Simulation summary

clean α-Al2O3(0001), surface Al atom (bonded to 5 O; 1.6 Å below the adsorbate-free surface's top heavy atom) beside reacted NbCl5 (split into Cl4Nb (on Al and O) and Cl (on Al)), adsorbed at a surface density of 0.73 × 10¹⁴ per cm²
functional: HSE06 ΔSCF on r2SCAN+rVV10 geometries
remark: its lab check passed, but had no case like this; its calibration, in a metal, may not carry over; other products may be lower
core-level Al 2p3/2 binding energy (from the vacuum level of the adsorbate-free surface, calibrated to one measured line): 79.27 eV